When AuPdSrGe2 (#22) is calculated with vdW-DF-cx (remark: doubtful: it includes the strain energy of another functional's geometry), the excess enthalpy over a mechanical mixture of I4/mmm SrPd2Ge2 and I4/mmm SrAu2Ge2 is 4.484 meV atom⁻¹.

We ran PBE+D3(BJ) on a nanosheet of CdCl2-type CdBr2 (1 layer) and found that its ionization potential (IP) is 7.19 eV.

We ran DFT (LDA) on the (0001) face of β-Si3N4 (#176) (4.4 Å film) and found that its calculated band gap is 1.22 eV. Experimentally, bulk Si3N4 (amorphous) has a band gap of 5.0 eV (stoichiometric).

We ran PET-OMat-S (machine-learned potential) on the (11-20) face of PtCo (#166) (8.0 Å film) and found that its surface energy γ is 2.19 J m-2.

When the (001) face of rock-salt TiN (6.4 Å film) is calculated with PW91, the E_vac − EF is 2.95 eV. When TiN (Fm-3m) is measured, the work function is 3.74 eV.

When K2AgSbCl6 (Fm-3m) is calculated with DFT-r2SCAN, the atomic volume is 29.7 Å^3/atom.

When the (100) face of Te5Se (#3) (11.6 Å film) is calculated with DFT-PBE, the ionization potential (IP) is 5.01 eV.

When the (100) face of SnGeSi (#12) (12.4 Å film, hydrogen-capped) is calculated with DFT-PBEsol, the ionization potential (IP) is 4.37 eV.

We ran DFT-PBE on the (100) surface of LaNiBN (P4/nmm) (3.7 Å film) and found that its mean density of states in a window of roughly ±0.2 eV centred on EF is 0.546 states/eV per atom.

When Cs2SiCl6 (Fm-3m) is calculated with DFT-r2SCAN (remark: doubtful), the harmonic mean of the directional hole effective masses is 2.360 mₑ.

We ran HSE06@PBE on the Mg_{i}⁰ defect in CdMgTe2 (#156) (36-atom cell) and found that its calculated widest gap in the density of states around EF is 0.990 eV and its calculated energy of the lowest unoccupied state relative to the highest occupied state is 0.951 eV.

When cubic ZrO2 (Fm-3m) is calculated with r²SCAN+rVV10, the bulk elastic modulus is 262 GPa. Experimentally, ZrO2 (cubic, Fm-3m) has a bulk modulus of 239 GPa (film, nanostructure, nanocrystalline, 5-10 nm grains, stabilizer-free, derived from indentation, nanoindentation).

We ran r²SCAN+rVV10 on the Ta_{Zr}⁰ defect in Ta2ZrC3 (#164) (24-atom cell) and found that its mean density of states in a window of roughly ±0.4 eV centred on EF is 0.293 states/eV per atom.

We ran PBE+D3(BJ) on ReMoS4 (#6) and found that its atomic volume is 17.0 Å^3/atom.

When the (001) surface of InGaAlN3 (P21) (14.7 Å film) is calculated with DFT-PBEsol, the surface energy γ is 2.02 J m-2.

We ran DFT-PBE on Cu2Au7Zn3 (P-62m) and found that its E_f is -0.07 eV per atom.